Simulation summary

Compound; Space group; Method; Result
Gd3BiO3; No. 12; DFT (r2SCAN); "free path beyond which half of the heat is carried at 300 K by the Boltzmann equation in r2SCAN 26.7 nm; share of the heat-carrying phonons' scattering that is by four-phonon collisions at 300 K by the Boltzmann equation in r2SCAN 9.5 %"
Mg2CoCr3S8; No. 166; DFT (r2SCAN); "free path beyond which half of the heat is carried at 300 K by the Boltzmann equation in r2SCAN 136.3 nm; share of the heat-carrying phonons' scattering that is by four-phonon collisions at 300 K by the Boltzmann equation in r2SCAN 4.1 %"
ZnMnAl4Se8; No. 81; r2SCAN+rVV10; "free path beyond which half of the heat is carried at 300 K by the Boltzmann equation in r2SCAN 104.2 nm; share of the heat-carrying phonons' scattering that is by four-phonon collisions at 300 K by the Boltzmann equation in r2SCAN 8.0 %"
CdZnPb2As4; No. 82; r2SCAN+rVV10; "free path beyond which half of the heat is carried at 300 K by the Boltzmann equation in r2SCAN 232.8 nm; share of the heat-carrying phonons' scattering that is by four-phonon collisions at 300 K by the Boltzmann equation in r2SCAN 25.2 %"
Sn3Te4; No. 166; r2SCAN+rVV10; "free path beyond which half of the heat is carried at 300 K by the Boltzmann equation in r2SCAN 18.2 nm; share of the heat-carrying phonons' scattering that is by four-phonon collisions at 300 K by the Boltzmann equation in r2SCAN 8.6 %"
Rb2MnCl6; No. 225; DFT (r2SCAN); "free path beyond which half of the heat is carried at 300 K by the Boltzmann equation in r2SCAN 9.1 nm; share of the heat-carrying phonons' scattering that is by four-phonon collisions at 300 K by the Boltzmann equation in r2SCAN 34.2 %"
CdMnGa4S8; No. 81; r2SCAN+rVV10; "free path beyond which half of the heat is carried at 300 K by the Boltzmann equation in r2SCAN 142.7 nm; share of the heat-carrying phonons' scattering that is by four-phonon collisions at 300 K by the Boltzmann equation in r2SCAN 10.0 %"
MoF3; R-3c; DFT (r2SCAN); "free path beyond which half of the heat is carried at 300 K by the Boltzmann equation in r2SCAN 17.3 nm; share of the heat-carrying phonons' scattering that is by four-phonon collisions at 300 K by the Boltzmann equation in r2SCAN 11.0 %"
Rb3FeO3; No. 12; DFT (r2SCAN); "free path beyond which half of the heat is carried at 300 K by the Boltzmann equation in r2SCAN 7.1 nm; share of the heat-carrying phonons' scattering that is by four-phonon collisions at 300 K by the Boltzmann equation in r2SCAN 14.8 %"
Ba4Se3Br; No. 139; r2SCAN+rVV10; "free path beyond which half of the heat is carried at 300 K by the Boltzmann equation in r2SCAN 40.4 nm; share of the heat-carrying phonons' scattering that is by four-phonon collisions at 300 K by the Boltzmann equation in r2SCAN 16.0 %"
Mg2Al4Si5O18; Cccm; DFT (r2SCAN); "free path beyond which half of the heat is carried at 300 K by the Boltzmann equation in r2SCAN 77.2 nm; share of the heat-carrying phonons' scattering that is by four-phonon collisions at 300 K by the Boltzmann equation in r2SCAN 8.6 %"
olivine-type Mn2SiS4; -; DFT (r2SCAN); "free path beyond which half of the heat is carried at 300 K by the Boltzmann equation in r2SCAN 34.9 nm; share of the heat-carrying phonons' scattering that is by four-phonon collisions at 300 K by the Boltzmann equation in r2SCAN 7.1 %; share of the lattice thermal conductivity in r2SCAN at 300 K that is left in grains of 50 nm 57.9 %"
GeSiO3; No. 148; r2SCAN+rVV10; "free path beyond which half of the heat is carried at 300 K by the Boltzmann equation in r2SCAN 271.9 nm; mean lattice thermal conductivity with one isotope of each element at 300 K by the Boltzmann equation in r2SCAN 77.65 W/(m K); share of the heat-carrying phonons' scattering that is by four-phonon collisions at 300 K by the Boltzmann equation in r2SCAN 2.1 %"
Al8SiO14; No. 26; r2SCAN+rVV10; "free path beyond which half of the heat is carried at 300 K by the Boltzmann equation in r2SCAN 25.7 nm; share of the heat-carrying phonons' scattering that is by four-phonon collisions at 300 K by the Boltzmann equation in r2SCAN 4.1 %"
double perovskite Mn2CrSbO6; -; DFT (r2SCAN); "free path beyond which half of the heat is carried at 300 K by the Boltzmann equation in r2SCAN 41.4 nm; share of the heat-carrying phonons' scattering that is by four-phonon collisions at 300 K by the Boltzmann equation in r2SCAN 22.3 %"
beta-PbO2; P42/mnm; DFT (r2SCAN); "free path beyond which half of the heat is carried at 300 K by the Boltzmann equation in r2SCAN 28.3 nm; share of the heat-carrying phonons' scattering that is by four-phonon collisions at 300 K by the Boltzmann equation in r2SCAN 11.0 %"
SrGe4O9; No. 150; DFT (r2SCAN); "free path beyond which half of the heat is carried at 300 K by the Boltzmann equation in r2SCAN 4.3 nm; share of the heat-carrying phonons' scattering that is by four-phonon collisions at 300 K by the Boltzmann equation in r2SCAN 13.2 %"
NaGdGeO4; No. 62; DFT (r2SCAN); "free path beyond which half of the heat is carried at 300 K by the Boltzmann equation in r2SCAN 31.1 nm; share of the heat-carrying phonons' scattering that is by four-phonon collisions at 300 K by the Boltzmann equation in r2SCAN 5.1 %"
Fe2TiO5; Cmcm; DFT (r2SCAN); "free path beyond which half of the heat is carried at 300 K by the Boltzmann equation in r2SCAN 72.0 nm; share of the heat-carrying phonons' scattering that is by four-phonon collisions at 300 K by the Boltzmann equation in r2SCAN 9.3 %"
Gd2Cl3; No. 12; DFT (r2SCAN); "free path beyond which half of the heat is carried at 300 K by the Boltzmann equation in r2SCAN 27.8 nm; share of the heat-carrying phonons' scattering that is by four-phonon collisions at 300 K by the Boltzmann equation in r2SCAN 6.7 %"
La2AlTe; No. 63; DFT (r2SCAN); "free path beyond which half of the heat is carried at 300 K by the Boltzmann equation in r2SCAN 40.9 nm; share of the heat-carrying phonons' scattering that is by four-phonon collisions at 300 K by the Boltzmann equation in r2SCAN 14.4 %"
Mn5PdS8; F-43m; DFT (r2SCAN); "free path beyond which half of the heat is carried at 300 K by the Boltzmann equation in r2SCAN 57.5 nm; share of the heat-carrying phonons' scattering that is by four-phonon collisions at 300 K by the Boltzmann equation in r2SCAN 5.3 %"
fluorite-type PtGa2; Fm-3m; DFT (r2SCAN); "free path beyond which half of the heat is carried at 300 K by the Boltzmann equation in r2SCAN 16.1 nm; share of the heat-carrying phonons' scattering that is by four-phonon collisions at 300 K by the Boltzmann equation in r2SCAN 12.6 %"
MnSc2O4; No. 227; DFT (r2SCAN); "free path beyond which half of the heat is carried at 300 K by the Boltzmann equation in r2SCAN 111.0 nm; share of the heat-carrying phonons' scattering that is by four-phonon collisions at 300 K by the Boltzmann equation in r2SCAN 4.0 %"